We ran transition-state theory on ωB97M-V//r2SCAN+rVV10 on the reaction CH3* + H* → CH2* + H2(g) (elimination from an adsorbed fragment; the group's H leaves with the other site's H) at the two atoms of one dimer (Si-CH3 and Si-H) on 3C-SiC(001)-2×1, otherwise covered with H (1.52 nm² cell) (remark: not checked against measurements; a spin crossing wasn't calculated) and found that its lg(k/s⁻¹) at 1100 °C is 0.3, its lg(k/s⁻¹) at 1350 °C is 2.5 and its lg(k/s⁻¹) at 1600 °C is 4.2. When the reaction GeH3SiH3(g) → GeH2SiH3* + H* (dissociative adsorption) at the two atoms of one dimer (bare Si and bare Si) on otherwise H-terminated Si(001)-(2×1) (2.36 nm² cell) is calculated with transition-state theory on HSE06-D3(BJ)//r2SCAN+rVV10 (remark: r2SCAN+rVV10 missed its lab check on barriers), the log10 of the rate constant (s⁻¹) for reaction from the adsorbed state at 800 °C is 11.4 and the log10 of the rate constant (s⁻¹) for reaction from the adsorbed state at 1000 °C is 11.6. When the etch step (*O)SiF2(CH3) + HF(g) + H2O(g) → *OH + H2O(g) + SiF3(CH3)(g) (HF breaking the last Si-O back bond, with H2O as the proton's relay) on α-cristobalite SiO2(101) slab terminated by 4.9 single Si–OH groups per nm² of surface (1.63 nm² cell) is calculated with transition-state theory on HSE06-D3(BJ)//r2SCAN+rVV10 with a ωB97M-V cluster correction (remark: r2SCAN+rVV10 missed its lab check on barriers; the products lie above the transition state), the log10 of the rate constant in s⁻¹ for reaction from the adsorbed state at 25 °C is -3.7, the log10 of the rate constant in s⁻¹ for reaction from the adsorbed state at 250 °C is 3.1 and the log10 of the rate constant in s⁻¹ for reaction from the adsorbed state at 600 °C is 6.8. We ran transition-state theory on rev-vdW-DF2//r2SCAN+rVV10 on the reaction SiH2Cl* → SiHCl* + H* (decomposition of an adsorbed fragment; the group's H moves to a surface Si atom that is three or more bonds from its site, and its Si atom bonds to a surface Si atom that is two bonds from its site) at the two atoms of one dimer (Si-SiH2Cl and Si-Cl) on otherwise pristine Si(001)-2×1 surface except for one P atom located just underneath the site (2.36 nm² cell) (remark: r2SCAN+rVV10 missed its lab check on barriers; a bare dimer is flat rather than buckled in some state; a spin crossing wasn't calculated; its electronic state is in doubt; the reference surface relaxed to a lower form) and found that its lg(k/s⁻¹) at 400 °C is 5.9. When the reaction AlCl3(g) → AlCl2* + Cl* (dissociative adsorption; AlCl2 goes to the Ge rest atom and Cl to the Ge adatom) at an adatom and the nearest rest atom (bare Ge and bare Ge) on clean Ge(111)-2×2 adatom surface (1.66 nm² cell) is calculated with transition-state theory on HSE06-D3(BJ)//r2SCAN+rVV10 (remark: r2SCAN+rVV10 missed its lab check on barriers; the saddle may be that of another motion), the log10 of the rate constant in s⁻¹ from the adsorbed state at 300 °C is 5.4, the log10 of the rate constant in s⁻¹ from the adsorbed state at 400 °C is 6.4 and the log10 of the rate constant in s⁻¹ from the adsorbed state at 500 °C is 7.2. We ran transition-state theory on rev-vdW-DF2//r2SCAN+rVV10 on the reaction N-H* + N-Al(NH2)2* → (N)2Al(NH2)* + NH3 (condensation; following N-H* + AlMe3 → N-AlMe2* + CH4 and then N-AlMe2* + NH3 → N-AlMe(NH2)* + CH4 and then N-AlMe(NH2)* + NH3 → N-Al(NH2)2* + CH4; the grafted Al is bonded to one N and two NH2 of the surface) on (0001) face of β-Si3N4 bearing 6.0 NH2 and 6.0 NH per 100 Å² (1.50 nm² cell) (remark: not checked against measurements; the products lie above the transition state) and found that its log₁₀[k(100 °C)/s⁻¹] for the barrier-crossing step is 7.1, its log₁₀[k(200 °C)/s⁻¹] for the barrier-crossing step is 8.3, its log₁₀[k(300 °C)/s⁻¹] for the barrier-crossing step is 9.1 and its log₁₀[k(400 °C)/s⁻¹] for the barrier-crossing step is 9.7. When the reaction Ga(CH3)2* + H* → GaCH3* + CH4(g) (elimination from an adsorbed fragment; the group's CH3 leaves with the other site's H) at two bonded surface atoms (In-H and N-Ga(CH3)2) on otherwise clean InN(10-10) (1.61 nm² cell) is calculated with transition-state theory on rev-vdW-DF2//r2SCAN+rVV10 (remark: not checked against measurements; a carrier lies partly on the slab's underside; the surface rearranged as it relaxed), the lg(k/s⁻¹) at 400 °C is 1.3, the lg(k/s⁻¹) at 550 °C is 3.4 and the lg(k/s⁻¹) at 700 °C is 4.9. When the reaction B(C2H5)3(g) + H* → B(C2H5)2* + C2H6(g) (exchange with a surface group; the molecule's C atom bonds to the surface group's H atom, and the rest of the molecule stays on the surface) at a surface Ga atom on H-covered GaN(0001) (H on three top atoms in four, 1.05 nm² cell) is calculated with transition-state theory on HSE06-D3(BJ)//r2SCAN+rVV10 (remark: not checked against measurements; a lower path may exist), the log10 of the rate constant in s⁻¹ from the adsorbed state at 700 °C is 3.7, the log10 of the rate constant in s⁻¹ from the adsorbed state at 900 °C is 5.2 and the log10 of the rate constant in s⁻¹ from the adsorbed state at 1100 °C is 6.2.